DFT results

PBEsol + Landauer transport gives the C atom occupying a grain-boundary interstice in hcp Ru, asymmetric 86° boundary, (8 -9 1 5)/(4 -3 -1 -15) (stability rank 8 (of 84 sites, from the most stable down) by ML interatomic potential, 0.97 solute atoms per nm² of area) (remark: the same calculation in r2SCAN missed its lab check on pure metals' clean boundaries) an increase in resistance-area product over the clean boundary of 0.013 fΩ m², a specific resistance of 0.828 fΩ m², a 1 − T̄ for electrons incident from the (8 -9 1 5) grain (T̄ = mean transmission probability) of 54.6 %, a 1 − T̄ for electrons incident from the (4 -3 -1 -15) grain (T̄ = mean transmission probability) of 60.4 % and a ballistic Landauer conductance per unit area of 0.6939 ×10¹⁵ S/m².
PBEsol + Landauer transport predicts that Mn at the Σ5 (310)[001] symmetric tilt grain boundary in bcc Mo (substituting for Mo, 3.19 solute atoms per nm²) (remark: the same calculation in r2SCAN missed its lab check on pure metals' clean boundaries; the functionals differ widely on the added resistance; what a magnetic solute adds depends strongly on the functional; the functionals differ on the solute's moment; may not be converged) has an increase in resistance-area product over the clean boundary of 0.069 fΩ m², a specific resistance of 0.707 fΩ m², a 1 − T̄ (T̄ = mean electron transmission probability) of 47.2 % and a ballistic Landauer conductance per unit area of 0.6682 ×10¹⁵ S/m².
r2SCAN + Landauer transport gives interstitial F at the Σ7 (321)[-111] symmetric tilt grain boundary in CsCl-type RuAl (3.0 solutes per nm² of boundary) (remark: this method missed its lab check on pure metals' clean boundaries; may not be converged) an increase in resistance-area product over the clean boundary of 0.13 fΩ m², a specific resistance of 1.25 fΩ m², a 1 − T̄ (T̄ = mean electron transmission probability) of 63.2 % and a ballistic Landauer conductance per unit area of 0.5038 ×10¹⁵ S/m².
PBEsol + Landauer transport gives chlorine at the symmetric [-111] tilt boundary Σ7 (321) of fcc rhodium (solute in place of Rh, solute density per area 3.7 nm⁻²) (remark: the same calculation in r2SCAN missed its lab check on pure metals' clean boundaries; the solute changed the boundary's structure; may not be converged) an increase in resistance-area product over the clean boundary of 0.026 fΩ m², a specific resistance of 0.532 fΩ m², a 1 − T̄ (T̄ = mean electron transmission probability) of 55.0 % and a ballistic Landauer conductance per unit area of 1.033 ×10¹⁵ S/m².
LAK + Landauer transport gives H at the Σ9 (221)[1-10] symmetric tilt grain boundary in fcc Cu (interstitial, 2.61 solute atoms per nm²) (remark: the same calculation in r2SCAN missed its lab check on pure metals' clean boundaries) an increase in resistance-area product over the clean boundary of 0.045 fΩ m², a specific resistance of 0.298 fΩ m², a 1 − T̄ (T̄ = mean electron transmission probability) of 25.3 % and a ballistic Landauer conductance per unit area of 0.8503 ×10¹⁵ S/m².
PBEsol with spin–orbit coupling + Landauer transport gives the fcc Ir Σ11 (113)[1-10] symmetric tilt GB with Si at the boundary (solute in place of Ir, solute density per area 2.72 nm⁻²) (remark: the same calculation in r2SCAN missed its lab check on pure metals' clean boundaries; may not be converged) an increase in resistance-area product over the clean boundary of 0.181 fΩ m², a specific resistance of 0.509 fΩ m², a 1 − T̄ (T̄ = mean electron transmission probability) of 49.7 % and a ballistic Landauer conductance per unit area of 0.9757 ×10¹⁵ S/m².